First-principles data

crystal	symmetry	case	method	result
YGaAl2O6	#155	-	AM05	effective mass of electrons 0.36 mₑ
Ga2AlBAs4	#6	+1.5% [100] uniaxial strain	PBEsol0	calculated band gap 1.80 eV